DFT results

Calculations on Rb2ZrCl4Br2 (I4/m) with PBEsol yield a formation energy of -1.96 eV per atom.
With HSE06, we obtain for the neutral point defect Ga_Sb in Ca4GaSb (P4/mmm) (24-atom cell, μ_i = μ_i(pure element)) (remark: doubtful: it includes the strain energy of another functional's geometry) a formation energy of 2.75 eV.
Calculations on ordered In0.2Al0.8Sb (I-4) with PBEsol (remark: doubtful) yield a mean electron effective mass of 0.16 electron masses.
With PBEsol, we obtain for the point defect Ga_In in ScRhCoIn (F-43m) (1/8 substitution) a density of states within about 0.4 eV of the Fermi level of 0.450 states/eV per atom.
With AM05, we obtain for CaLaCo4 (F-43m) a density of states within about 0.4 eV of the Fermi level of 1.403 states/eV per atom, a spin polarisation near the Fermi level of -61.45 % and a largest spin moment on one atom of 1.171 μB.
With r²SCAN+SOC, we obtain for Sc2HfGa (P4/mmm) a formation energy of -0.33 eV per atom.
With r2SCAN, we obtain for a (0 1 0)-oriented ordered Cs0.2Rb0.8F surface (C2/m) (d_slab = 8.0 Å) a computed smallest direct gap of 5.215 eV.
Calculations on Nb2CuAl3 (P63/mmc) with r2SCAN yield a computed band gap of 0.00 eV.